Computed values

Compound & Case & Theory & Remark & Net s spin on the atom (in its PAW sphere) [electrons] & Net p spin on the atom (in its PAW sphere) [electrons] & Net d spin on the atom (in its PAW sphere) [electrons] \\
\hline
low-density a-InGaZnO$_{4}$ model with ρ = 5.53 g·cm⁻³ & In atom (neighbours O at 2.01, 2.11, 2.16, 2.17 and 2.22 Å; nearest metal Ga at 2.93 Å; 5.87 Å from the defect) at an O vacancy holding one H (charge 0; as H on metal; the missing O was bonded to 1 In, 1 Ga and 1 Zn; nearest metals Ga at 1.7 Å, Zn at 2.2 Å, In at 2.3 Å, Ga at 2.8 Å and Ga at 3.3 Å) & LAK on r2SCAN geometries & a learned potential made the glass; it may ionize in a larger cell; this form is never the stable one in HSE06 & 0.006 & 0.002 & 0.001 \\